DFT results

We ran transition-state theory on rev-vdW-DF2//r2SCAN+rVV10 on RuO4 adsorbed on a full inhibitor layer of 1-hexyne (bound by BuCCH → C6H9* + ½ H2; 6.3 per nm²) on clean ruthenium (0001) surface (simulation cell cross-section 1.57 nm²) (remark: not checked against measurements; the adsorbed precursor is ionized, so this holds only at about one per cell; with estimated vibrations) and found that its Arrhenius activation energy of molecular desorption (250 °C) is 0.59 eV, its log10 of the rate constant of molecular desorption in s⁻¹ (150 °C) is 8.4, its log10 of the rate constant of molecular desorption in s⁻¹ (250 °C) is 9.7 and its log10 of the rate constant of molecular desorption in s⁻¹ (350 °C) is 10.6.

We ran r2SCAN+rVV10 on the reaction Si-H* + MoCl5 → Si-MoCl4* + HCl on Si(100)-(2×1), with one OH and one H on each dimer, and every OH on the same side of the row (1.18 nm² cell) (remark: this method missed its lab check on barriers; a lower path may exist; a lower, reacted state exists; includes a surface proton's move) and found that its activation barrier (from the adsorbed state) is 1.41 eV.

When the reaction [C6H6N]* + HfCl4 → Cl* + [C6H6N]HfCl3 at a full inhibitor layer of aniline (bound by aniline + OH* → C6H6N* + H2O; 4.9 per nm²), less one molecule per cell, on (0001) facet of wurtzite-type ZnO bearing 5.6 bridging hydroxyl (OH) groups per square nanometer (simulation cell cross-section 1.44 nm²) is calculated with rev-vdW-DF2//r2SCAN+rVV10 (remark: not checked against measurements; in the adsorbed product the ligand only bridges to the surface; the polar slab has an unscreened field), the reaction energy (from the separated reactants to the adsorbed products) is 0.20 eV.

We ran rev-vdW-DF2//r2SCAN+rVV10 on the reaction O-H* + MoCl5 → O-MoCl4* + HCl at a full inhibitor layer of trimethoxy(propyl)silane (bound by Si(nPr)(OMe)3 + H* → SiC5H13O2* + CH4O; 2.5 per nm²) on amorphous HfO2 with 6.7×10¹⁴ OH/cm² (simulation cell cross-section 1.19 nm²) (remark: not checked against measurements; one patch of a glass that a learned potential made; other bonds change too) and found that its reaction energy (from the separated reactants to the separated products) is 1.50 eV.